DFT results

rhombohedral Al₅In₂Sb₆As in R3m, -3% biaxial strain in the (0001) plane by r2SCAN-L -> mean atomic volume 28.8 Å^3/atom
trigonal Hf₂Ni₄ZnAl intermetallic in P3̄m1 by r2SCAN -> mean atomic volume 14.1 Å^3/atom